First-principles data

Formula, Case, Method, Remark, Stable charge with the Fermi level at the VBM of 4H-SiC [e], Stable charge with the Fermi level at the CBM of 4H-SiC [e]
B-for-Si substitution in the near-interface region of SiO2 on polar-oriented 4H-SiC, "1.5 Å from the SiO2/4H-SiC(000-1) interface (C face, interface 2), on the SiC side, site bonded to 4 C", HSE06, one site in one model; shallow levels aren't counted, 1, -1